DFT results

compound & space group & system & method & result \\
\hline
Ga2Al2N3P & P3m1 & - & HSE12s & minimum optical phonon frequency ω$_{min}$ at the Γ point (imaginary modes negative) 79.98 cm⁻¹ \\
orthorhombic In$_6$P$_2$As$_3$Sb & Pmm2, orthorhombic & - & r2SCAN meta-GGA & minimum optical phonon frequency ω$_{min}$ at the Γ point (imaginary modes negative) 38.27 cm⁻¹; orientation-averaged phonon thermal conductivity at 300 K 14.95 W m-1 K-1; Tr(κ$_L$)/3 at 300 K with zero isotopic mass variance 14.98 W m-1 K-1 \\
orthorhombic Ba$_4$SeTe$_3$ & Cmmm, orthorhombic & -0.8% biaxial strain in the (001) plane & GGA-PBEsol & minimum optical phonon frequency ω$_{min}$ at the Γ point (imaginary modes negative) 41.20 cm⁻¹; average high-frequency dielectric constant 6.155; long-wavelength refractive index n$_∞$ averaged over polarisation directions 2.481 \\
monoclinic Ga$_2$B$_2$N$_3$As & Cm, monoclinic & - & GGA-PBEsol & minimum optical phonon frequency ω$_{min}$ at the Γ point (imaginary modes negative) -205.4 cm⁻¹ \\
trigonal Sn$_2$CoAuPd & P3m1, trigonal & - & PET-OMat-S (machine-learned potential) & minimum optical phonon frequency ω$_{min}$ at the Γ point (imaginary modes negative) 68.37 cm⁻¹ \\
orthorhombic W$_4$TaMo & Cmmm, orthorhombic & - & r2SCAN meta-GGA & minimum optical phonon frequency ω$_{min}$ at the Γ point (imaginary modes negative) 151.2 cm⁻¹ \\
orthorhombic HgCd$_2$Mg$_2$Se$_5$ & Imm2, orthorhombic & - & r2SCAN meta-GGA & minimum optical phonon frequency ω$_{min}$ at the Γ point (imaginary modes negative) 25.06 cm⁻¹; average high-frequency dielectric constant 5.953; long-wavelength refractive index n$_∞$ averaged over polarisation directions 2.440 \\
monoclinic NbScSrBaO$_6$ & Cm, monoclinic & +1% biaxial strain in the (001) plane & GGA-PBEsol & minimum optical phonon frequency ω$_{min}$ at the Γ point (imaginary modes negative) -29.67 cm⁻¹; average high-frequency dielectric constant 5.114; long-wavelength refractive index n$_∞$ averaged over polarisation directions 2.261 \\